Computed values

r2SCAN with HSE06 band edges gives Te vacancy in Bi6Ti3TeO18 (P1) (in the growth that favours it most) a formation energy (E<sub>F</sub> = E<sub>g</sub>/2) of 4.13 eV.

r2SCAN+rVV10 with HSE06 band edges gives terbium on the bismuth site in orthorhombic BiSbSe<sub>3</sub> (No. 62) (in the growth environment that most promotes this defect) a formation energy (E<sub>F</sub> = E<sub>g</sub>/2) of 0.24 eV.